First-principles data

isolated neutral Al–Fe atom pair, b = 0 trajectory on the lowest electronic state found, as a function of relative translational energy | scalar-relativistic CCSD(T) (remark: not checked against measurements) | minimum internuclear distance at a collision energy of 10 eV 1.400 Å | minimum internuclear distance at a collision energy of 100 eV 0.885 Å | minimum internuclear distance at a collision energy of 300 eV 0.659 Å | minimum internuclear distance at a collision energy of 1000 eV 0.4382 Å | minimum internuclear distance at a collision energy of 3000 eV 0.2897 Å
isolated neutral B–W atom pair, b = 0 trajectory on the lowest electronic state found, as a function of relative translational energy | scalar-relativistic PBE0 (remark: not checked against measurements) | minimum internuclear distance at a collision energy of 1000 eV 0.4153 Å | minimum internuclear distance at a collision energy of 3000 eV 0.271 Å
isolated neutral He–Ti atom pair, b = 0 trajectory on the lowest electronic state found, as a function of relative translational energy | scalar-relativistic CCSD(T) (remark: not checked against measurements) | minimum internuclear distance at a collision energy of 1000 eV 0.2102 Å | minimum internuclear distance at a collision energy of 3000 eV 0.1082 Å
isolated neutral Pt–Pb atom pair, b = 0 trajectory on the lowest electronic state found, as a function of relative translational energy | scalar-relativistic r2SCAN (remark: not checked against measurements) | minimum internuclear distance at a collision energy of 300 eV 1.057 Å | minimum internuclear distance at a collision energy of 1000 eV 0.802 Å | minimum internuclear distance at a collision energy of 3000 eV 0.602 Å
isolated neutral Sn–Xe atom pair, b = 0 trajectory on the lowest electronic state found, as a function of relative translational energy | scalar-relativistic ωB97M-V (remark: not checked against measurements) | minimum internuclear distance at a collision energy of 1000 eV 0.743 Å | minimum internuclear distance at a collision energy of 3000 eV 0.533 Å
isolated neutral Li–Sr atom pair, b = 0 trajectory on the lowest electronic state found, as a function of relative translational energy | scalar-relativistic CCSD(T) (remark: not checked against measurements) | minimum internuclear distance at a collision energy of 3000 eV 0.1744 Å
isolated neutral Cr–Tc atom pair, b = 0 trajectory on the lowest electronic state found, as a function of relative translational energy | scalar-relativistic MP2 (remark: not checked against measurements; far from CCSD(T), as second order isn't enough) | minimum internuclear distance at a collision energy of 10 eV 1.286 Å | minimum internuclear distance at a collision energy of 30 eV 1.175 Å
an isolated pair of neutral S and Sc atoms, lowest electronic state found, head-on collision, by centre-of-mass energy | scalar-relativistic r2SCAN (remark: not checked against measurements) | minimum internuclear distance at a collision energy of 1000 eV 0.4529 Å | minimum internuclear distance at a collision energy of 3000 eV 0.2949 Å
isolated neutral Mn–Ba atom pair, b = 0 trajectory on the lowest electronic state found, as a function of relative translational energy | scalar-relativistic MP2 (remark: not checked against measurements; less sure, as one determinant describes the pair poorly; far from CCSD(T), as second order isn't enough) | minimum internuclear distance at a collision energy of 10 eV 1.561 Å
isolated neutral Cl–Sc atom pair, b = 0 trajectory on the lowest electronic state found, as a function of relative translational energy | scalar-relativistic MP2 (remark: not checked against measurements) | minimum internuclear distance at a collision energy of 1000 eV 0.4622 Å | minimum internuclear distance at a collision energy of 3000 eV 0.3012 Å
isolated neutral Kr–Ag atom pair, b = 0 trajectory on the lowest electronic state found, as a function of relative translational energy | scalar-relativistic CCSD(T) (remark: not checked against measurements; less sure, as one determinant describes the pair poorly) | minimum internuclear distance at a collision energy of 1000 eV 0.665 Å
isolated neutral Te–Pb atom pair, b = 0 trajectory on the lowest electronic state found, as a function of relative translational energy | scalar-relativistic LDA (remark: not checked against measurements) | minimum internuclear distance at a collision energy of 300 eV 1.045 Å | minimum internuclear distance at a collision energy of 1000 eV 0.784 Å | minimum internuclear distance at a collision energy of 3000 eV 0.575 Å
isolated neutral Li–K atom pair, b = 0 trajectory on the lowest electronic state found, as a function of relative translational energy | scalar-relativistic Hartree-Fock (remark: not checked against measurements) | minimum internuclear distance at a collision energy of 1 eV 2.354 Å | minimum internuclear distance at a collision energy of 3 eV 1.768 Å | minimum internuclear distance at a collision energy of 10 eV 1.299 Å | minimum internuclear distance at a collision energy of 30 eV 0.983 Å | minimum internuclear distance at a collision energy of 100 eV 0.644 Å | minimum internuclear distance at a collision energy of 300 eV 0.4192 Å
isolated neutral Al–Ni atom pair, b = 0 trajectory on the lowest electronic state found, as a function of relative translational energy | scalar-relativistic MP2 (remark: not checked against measurements) | minimum internuclear distance at a collision energy of 30 eV 1.097 Å | minimum internuclear distance at a collision energy of 300 eV 0.663 Å | minimum internuclear distance at a collision energy of 1000 eV 0.4469 Å | minimum internuclear distance at a collision energy of 3000 eV 0.296 Å
isolated neutral S–Y atom pair, b = 0 trajectory on the lowest electronic state found, as a function of relative translational energy | scalar-relativistic MP2 (remark: not checked against measurements) | minimum internuclear distance at a collision energy of 1 eV 1.724 Å | minimum internuclear distance at a collision energy of 3 eV 1.670 Å | minimum internuclear distance at a collision energy of 10 eV 1.536 Å | minimum internuclear distance at a collision energy of 30 eV 1.323 Å | minimum internuclear distance at a collision energy of 100 eV 1.044 Å | minimum internuclear distance at a collision energy of 300 eV 0.783 Å
isolated neutral Zn–Zr atom pair, b = 0 trajectory on the lowest electronic state found, as a function of relative translational energy | scalar-relativistic r2SCAN (remark: not checked against measurements) | minimum internuclear distance at a collision energy of 300 eV 0.819 Å | minimum internuclear distance at a collision energy of 1000 eV 0.608 Å | minimum internuclear distance at a collision energy of 3000 eV 0.4272 Å
an isolated pair of neutral Rh and Ta atoms, lowest electronic state found, head-on collision, by centre-of-mass energy | scalar-relativistic CCSD(T) (remark: not checked against measurements; lacks spin-orbit coupling, which matters here) | minimum internuclear distance at a collision energy of 1 eV 1.667 Å | minimum internuclear distance at a collision energy of 3 eV 1.624 Å | minimum internuclear distance at a collision energy of 10 eV 1.520 Å | minimum internuclear distance at a collision energy of 30 eV 1.367 Å
isolated neutral F–Ru atom pair, b = 0 trajectory on the lowest electronic state found, as a function of relative translational energy | scalar-relativistic LDA (remark: not checked against measurements) | minimum internuclear distance at a collision energy of 1 eV 1.362 Å | minimum internuclear distance at a collision energy of 3 eV 1.322 Å | minimum internuclear distance at a collision energy of 10 eV 1.224 Å | minimum internuclear distance at a collision energy of 30 eV 1.066 Å | minimum internuclear distance at a collision energy of 100 eV 0.848 Å | minimum internuclear distance at a collision energy of 300 eV 0.655 Å
isolated neutral Co–Lu atom pair, b = 0 trajectory on the lowest electronic state found, as a function of relative translational energy | scalar-relativistic r2SCAN (remark: not checked against measurements; r2SCAN's free Co atom has a configuration that isn't the lowest in CCSD(T)) | minimum internuclear distance at a collision energy of 1 eV 1.612 Å | minimum internuclear distance at a collision energy of 3 eV 1.544 Å | minimum internuclear distance at a collision energy of 10 eV 1.414 Å | minimum internuclear distance at a collision energy of 30 eV 1.248 Å | minimum internuclear distance at a collision energy of 100 eV 1.033 Å
isolated neutral V–Lu atom pair, b = 0 trajectory on the lowest electronic state found, as a function of relative translational energy | scalar-relativistic PBE0 (remark: not checked against measurements) | minimum internuclear distance at a collision energy of 1 eV 1.897 Å | minimum internuclear distance at a collision energy of 3 eV 1.729 Å | minimum internuclear distance at a collision energy of 10 eV 1.511 Å | minimum internuclear distance at a collision energy of 30 eV 1.295 Å | minimum internuclear distance at a collision energy of 100 eV 1.043 Å | minimum internuclear distance at a collision energy of 300 eV 0.830 Å
an isolated pair of neutral Rb and W atoms, lowest electronic state found, head-on collision, by centre-of-mass energy | scalar-relativistic LDA (remark: not checked against measurements) | minimum internuclear distance at a collision energy of 300 eV 0.935 Å | minimum internuclear distance at a collision energy of 1000 eV 0.690 Å | minimum internuclear distance at a collision energy of 3000 eV 0.509 Å
isolated neutral He–Cl atom pair, b = 0 trajectory on the lowest electronic state found, as a function of relative translational energy | scalar-relativistic ωB97M-V (remark: not checked against measurements) | minimum internuclear distance at a collision energy of 1000 eV 0.1831 Å | minimum internuclear distance at a collision energy of 3000 eV 0.0928 Å
isolated neutral Ca–Cu atom pair, b = 0 trajectory on the lowest electronic state found, as a function of relative translational energy | scalar-relativistic Hartree-Fock (remark: not checked against measurements) | minimum internuclear distance at a collision energy of 3000 eV 0.3437 Å
isolated neutral Mg–Ag atom pair, b = 0 trajectory on the lowest electronic state found, as a function of relative translational energy | scalar-relativistic MP2 (remark: not checked against measurements) | minimum internuclear distance at a collision energy of 1000 eV 0.514 Å | minimum internuclear distance at a collision energy of 3000 eV 0.3439 Å